{"formula": "Cr0.75V0.25B2", "sg": "No. 191", "case": "chemically disordered alloy", "xc": "r2SCAN meta-GGA", "average magnitude of the local Cr spin moment (atomic spheres) [Bohr magnetons]": 1.91, "average magnitude of the local V spin moment (atomic spheres) [Bohr magnetons]": 0.45}
{"formula": "BiMgO5V", "sg": "No. 14", "case": "Bi antisite on the Mg site (Bi_Mg)", "xc": "r2SCAN with HSE06 band edges", "remark": "further charges may be stable", "(+1/0) donor level above the valence band [eV]": 4.14, "(+1/0) donor level below the conduction band [eV]": 0.26}
{"formula": "BaIn2Rh (010) surface", "sg": "No. 63", "case": "Ba termination above 2 In", "xc": "r2SCAN meta-GGA", "surface formation energy [J m-2]": 0.67}
{"formula": "NiO3PScSr2 (100) surface", "sg": "No. 129", "case": "NiO3PScSr2 termination above NiO3PScSr2", "xc": "r2SCAN meta-GGA", "mean in-plane tensile surface stress [N/m]": 1.2}
{"formula": "O13P4Y2 (010) surface", "sg": "No. 20", "case": "2 O termination above P2O2, from the bulk band edges", "xc": "HSE06 hybrid DFT", "ionization potential [eV]": 9.71}
{"formula": "alpha-quartz O2Si", "sg": "No. 154", "case": "C-Hf pair (CSi–HfSi)", "xc": "HSE06 hybrid DFT", "remark": "C_Si–Hf_Si(-2) can rearrange into a lower defect; C_Si–Hf_Si(-2) has rearranged away from the named sites; the host may rearrange around C_Si–Hf_Si(-2); C_Si–Hf_Si can rearrange into a lower defect; some electrons of C_Si(-2) may be the host's own; the host may rearrange around C_Si(-2)", "binding energy E_b (Fermi energy at the conduction band edge, positive if bound) [eV]": 2.41}
{"formula": "BaGaNdO4", "sg": "No. 19", "case": "Si dopant on a Ga site (SiGa), in the growth limit that most favours this defect", "xc": "r2SCAN with HSE06 band edges", "ΔE_f(q = +1) with the Fermi energy at the VBM [eV]": -2.87, "ΔE_f(q = -1) with the Fermi energy at the VBM [eV]": 6.35}
{"formula": "SeZn", "case": "W dopant on a Zn site (WZn)", "xc": "HSE06 hybrid DFT", "emission bandwidth at 300 K for electron capture by a center of charge +2 [eV]": 0.33}
{"formula": "Gd3NOSe2 (100) surface", "sg": "No. 12", "case": "Se termination above Gd, from the bulk band edges", "xc": "HSE06 hybrid DFT", "electron affinity [eV]": 4.13}
{"formula": "Mg3BiN", "sg": "Pm-3m", "case": "Bi on N's site, in the growth that favours it most", "xc": "r2SCAN with HSE06 band edges", "E_form (E_F at midgap) [eV]": 4.25}
{"formula": "α-F2HK", "case": "Cu interstitial defect (Cu_i)", "xc": "HSE06 hybrid DFT", "(+2/+1) double donor level above the valence band [eV]": 3.59, "(+2/+1) double donor level below the conduction band [eV]": 5.81, "(+1/0) donor level above the valence band [eV]": 7.36, "(+1/0) donor level below the conduction band [eV]": 2.04, "(0/-1) acceptor level above the valence band [eV]": 7.50, "(0/-1) acceptor level below the conduction band [eV]": 1.90}
{"formula": "metacinnabar (HgS)", "case": "isolated Cr solute atom", "xc": "r2SCAN+rVV10", "remark": "it replaces Hg; with a chemical potential of -0.4 eV for the replaced atom", "solution energy relative to the elemental solute [eV]": -1.00}